Calculated properties

Within PET-OMat-S (machine-learned potential), AuAl(010) surface [P2_1/m] (film thickness 3.5 Å) is found to have a surface energy of 0.8 J/m2.

dicobalt silicide(100) surface [Pnma] (film thickness 7.3 Å) was studied in DFT (PBE), where its surface energy equals 2.3 J/m2.

CoNiGeSi3(11-20) surface [R3m] (film thickness 3.9 Å) was studied in r2SCAN+SOC (remark: doubtful: it includes the strain energy of another functional's geometry), where its surface energy equals 1.5 J/m2.

Within rSCAN, iron diarsenide(010) surface [Pnnm] (film thickness 17.6 Å) (remark: doubtful: it includes the strain energy of another functional's geometry) is found to have a surface energy of 1.4 J/m2.

CsCl-type MgSc(110) surface (film thickness 7.6 Å) was studied in SevenNet-0 (machine-learned potential), where its surface energy equals 0.8 J/m2.

Within r2SCAN meta-GGA, the (11-20) surface of InAl2N3 [P3m1] (9.8 Å film) is found to have a surface energy of 1.7 J/m2.

Within r2SCAN meta-GGA, niobium phosphide(110) surface [I4_1md] (film thickness 10.6 Å) (remark: doubtful: it includes the strain energy of another functional's geometry) is found to have a surface energy of 2.3 J/m2.

orthorhombic KO4Cl(001) surface (film thickness 10.9 Å) was studied in PBE+D3(BJ) (remark: doubtful: it includes the strain energy of another functional's geometry), where its surface energy equals 0.2 J/m2.

Within PET-MAD-S 1.6 (machine-learned potential), Zr2Zn(100) surface [I4/mmm] (film thickness 4.9 Å) is found to have a surface energy of 1.9 J/m2.

Within EAM (force field), the (100) surface of AlCu [C2/m] (12.9 Å film) is found to have a surface energy of 1.2 J/m2.

Within DFT-LDA, the (010) surface of MgZn3O4 [Amm2] (7.7 Å film) (remark: doubtful: the cell's symmetry or starting geometry may have kept it from a lower structure) is found to have a surface energy of 3.1 J/m2.

Within MACE-MPA-0 (machine-learned potential), the (10-10) surface of ZnAl2 [P-3m1] (9.7 Å film) is found to have a surface energy of 0.8 J/m2.

hexagonal sodium antimonide(10-10) surface [P6_3/mmc] (film thickness 9.2 Å) was studied in revPBE (remark: doubtful: it includes the strain energy of another functional's geometry), where its surface energy equals 0.6 J/m2.

Within SevenNet-0 (machine-learned potential), the (001) surface of rutile HfO2 [P42/mnm] (11.3 Å film) is found to have a surface energy of 1.8 J/m2.

B1 calcium selenide(001) surface (film thickness 8.8 Å) was studied in PBE+D3, where its surface energy equals 0.6 J/m2.

Nb2VSi6(001) surface [C222] (film thickness 19.5 Å) was studied in PET-OMat-S (machine-learned potential), where its surface energy equals 1.9 J/m2.

Within DFT (PBE), TiMoNH(11-20) surface [R3m] (film thickness 4.4 Å) is found to have a surface energy of 2.2 J/m2.

Ga2Al3NP4(010) surface [Cm] (film thickness 5.6 Å) was studied in DFT (PBE) (remark: doubtful: it includes the strain energy of another functional's geometry), where its surface energy equals 0.9 J/m2.

Within DFT (PBE), the (010) surface of Ni2GeSi [P21/m] (6.8 Å film) is found to have a surface energy of 1.6 J/m2.

The (110) surface of HfSiO4 [I41/amd] (7.0 Å film) was studied in DFT (PBE), where its surface energy equals 1.2 J/m2.

Within DFT (PBE), chalcopyrite copper indium diselenide(110) surface [I-42d] (film thickness 10.2 Å) (remark: doubtful: it includes the strain energy of another functional's geometry) is found to have a surface energy of 0.3 J/m2.

orthorhombic magnesium germanium nitride(100) surface (film thickness 5.5 Å) was studied in DFT (PBEsol), where its surface energy equals 1.6 J/m2.

pyrite-type palladium diantimonide(001) surface (film thickness 9.7 Å) was studied in rev-vdW-DF2 (remark: doubtful: it includes the strain energy of another functional's geometry), where its surface energy equals 0.8 J/m2.

Within r2SCAN meta-GGA, rhombohedral cesium germanium chloride(11-20) surface (film thickness 3.9 Å) is found to have a surface energy of 0.1 J/m2.